We ran HSE06 on a complex of substitutional La on the Hf site and an O vacancy in monoclinic HfO2 (space group P2_1/c) (charge 0, spin 1/2, on the O site with 3 Hf at a mean 2.08 Å, about C1 symmetry, nucleus: Hf with 6 O at 2.01 to 2.24 Å, 3.57 Å from the atom with the most spin) (remark: hardly checked against measurements for such a metal; the orbital term is left out, and may be large; the isotropic part lacks core polarization) and found that its Hf-177 isotropic HFCC is 110 MHz and its axial part (A∥ − A_iso)/2 of the ¹⁷⁷Hf hyperfine tensor is 12.8 MHz.
When the reaction MoO2F2* → MoO2F* + F* on Mo(110) is calculated with rev-vdW-DF2 (remark: the saddle has no imaginary mode on a rigid slab; it probably has a faster way to split), the length of the breaking Mo-F bond in the transition state is 2.96 Å, the net atomic Bader charges summed over the adsorbate in the transition state is -2.09 e and the zero-point energy correction to the forward activation energy is -0.03 eV.
We ran ωB97X-D3(BJ) on gaseous SeBr2⁺ (doublet, cation of: selenium dibromide) and found that its Se–Br distance (center to ligand) is 2.216 Å and its θ(Br–Se–Br) is 104 °.
We ran r2SCAN on HSE06 geometries on antisite Si on the Hf sublattice in tetragonal Hf1 O4 Si1 (space group I4_1/amd) (charge -1, spin 1/2, about C1 symmetry, nucleus: Hf with 8 O at 2.07 to 2.27 Å, 6.85 Å from the atom with the most spin) and found that its spin-up minus spin-down electron count in the atom's Voronoi cell is 0.001 electrons.
We ran r2SCAN+rVV10 on rescaled rev-vdW-DF2 geometries on Si in place of one Al atom in the top plane of the Al/Sc-terminated Al3Sc(111) surface (remark: the same calculation in rev-vdW-DF2 missed its lab check on pure metals) and found that its energy to replace one aluminum atom with silicon using the elemental solids as reservoirs is -0.17 eV and its solute segregation energy (zero at the corresponding site 4.9 Å deep, negative where this site is more stable) is -0.33 eV.
We ran detailed balance with unit sticking on rev-vdW-DF2 on CpH adsorbed on Si-terminated NbSi2(10-12) (remark: this method missed its lab check on binding energies) and found that its common logarithm of the desorption rate coefficient k_des in s⁻¹ at 200 °C is 4.2, its common logarithm of the desorption rate coefficient k_des in s⁻¹ at 300 °C is 6.6 and its common logarithm of the desorption rate coefficient k_des in s⁻¹ at 400 °C is 8.3.
When CH3 adsorbed on Si0.5Ge0.5(100)-(2×1), with one H on each dimer atom (coverage 0.82 per nm², intact) is calculated with r2SCAN+rVV10 (remark: one random arrangement of the alloy; at best metastable, as a reacted form is lower in r2SCAN+rVV10; a bond of the surface opens), the shortest bond from adsorbate C to surface Si is 1.88 Å and the largest-magnitude change in C-H bond length on adsorption (signed) is 0.014 Å.
We ran transition-state theory on rev-vdW-DF2//r2SCAN+rVV10 on the reaction O-H* + Ru(acac)2(CO)2 → O-Ru(acac)(CO)2* + Hacac (Ru(acac)2(CO)2 = bis(acetylacetonato)dicarbonylruthenium) on a-WO3 with 4.1 OH/nm² (W native oxide model) (in-plane cell area 1.46 nm², pressure of the gas 10 Pa) (remark: this method missed its lab check on sticking probabilities; a higher saddle may lie on the way; one patch of a glass that a learned potential made; the saddle covers only part of the step) and found that its common logarithm of the net per-site reaction rate in s⁻¹ at 150 °C, competition from other reactions ignored is -2.7, its common logarithm of the net per-site reaction rate in s⁻¹ at 250 °C, competition from other reactions ignored is -2.8, its common logarithm of the net per-site reaction rate in s⁻¹ at 350 °C, competition from other reactions ignored is -2.8 and its common logarithm of the net per-site reaction rate in s⁻¹ at 450 °C, competition from other reactions ignored is -2.8.
When substitutional La on the Ga site in monoclinic Al7 Ga1 N8 (space group Cm) (alloy with an ordered atomic arrangement) is calculated with r2SCAN with HSE06 band edges, the highest stable charge state is 1 e and the lowest stable defect charge state is 0.00 e.
We ran PBEsol on the band of the rock of CH3 bonded to N (the lower in wavenumber of 2 such; 3 modes per cell) at the reacting site after the step O-H* + Hf(NEtMe)4 → O-Hf(NEtMe)3* + HNEtMe on Ge(100)-(2×1), with one OH and one H on each dimer, and every OH on the same side of the row (1.3 nm² cell) (remark: the product may have lower forms) and found that its intensity-weighted mean harmonic frequency is 1077 cm⁻¹.
We ran r2SCAN-D4//ωB97X-D3(BJ) on gaseous MoCl2(OH)⁺ (triplet, cation of: dichloro(hydroxo)molybdenum) (remark: the singlet is spin-contaminated, so the true gap is probably about twice this) and found that its electronic energy of the singlet state with respect to the triplet state is 0.22 eV.
We ran r2SCAN+rVV10 on tetragonal (P42/nmc) ZrO2 with Ca on 3.12% of the cation sites and compensating vacancies on 1.56% of the O sites (clamped to the polar phase's (111) plane at -2% biaxial strain, in its own lowest orientation, one quasi-random Zr31CaO63 cell) (remark: this method missed its lab check) and found that its energy above the polar Pca2_1 film is -8.6 meV per formula unit.
When an O atom (bonded to 2 In and 2 Zn; 3.31 Å from the defect) at an O vacancy holding two H (charge 0; as two H on metals; the missing O was bonded to 2 In and 1 Zn; nearest metals In at 2.1 Å, In at 2.1 Å, Zn at 2.2 Å, In at 3.2 Å and Zn at 3.2 Å) in amorphous indium gallium zinc oxide with an atomic ratio of In:Ga:Zn = 5:1:3 is calculated with LAK on r2SCAN geometries (remark: such values missed their lab check; a learned potential made the glass; the sign means little, as η is near 1), the ¹⁷O NMR quadrupolar coupling parameter C_Q is 2.07 MHz.
We ran harmonic transition-state theory on rev-vdW-DF2 on SiH2N(CH3)2* → N(CH3)2* + SiH2* on Co/Si-terminated CoSi(100) (remark: this method missed its lab check on barriers; further bonds break past the saddle) and found that its log₁₀ of the forward rate constant kf (s⁻¹) at 200 °C is 1.3, its log₁₀ of the forward rate constant kf (s⁻¹) at 300 °C is 3.6, its log₁₀ of the forward rate constant kf (s⁻¹) at 400 °C is 5.3 and its log10 of the backward rate constant in site⁻¹ s⁻¹ at 300 °C and unit coverages is 5.4.
When the Tc + Ir system (two neutral atoms in free space) (spin-polarized (unrestricted), lowest state found) is calculated with scalar-relativistic r2SCAN, the ⟨S²⟩ value at R = 0.35 Å is 1.41, the ⟨S²⟩ value at R = 0.4 Å is 2.00, the ⟨S²⟩ value at R = 0.45 Å is 2.02, the ⟨S²⟩ value at R = 0.5 Å is 6.01, the ⟨S²⟩ value at R = 0.6 Å is 12 and the ⟨S²⟩ value at R = 0.7 Å is 12.
We ran rev-vdW-DF2 on the reaction Ru(tmm)* → Ru* + tmm* on Ru(10-11) (tmm: trimethylenemethane) (remark: an earlier saddle may be higher) and found that its length of the breaking Ru-C bond in the transition state is 2.90 Å, its absolute value of the transition-state imaginary frequency, frozen slab is 43 cm⁻¹, its net atomic Bader charges summed over the adsorbate in the transition state is -0.52 e and its zero-point energy correction to the forward activation energy is 0.00 eV.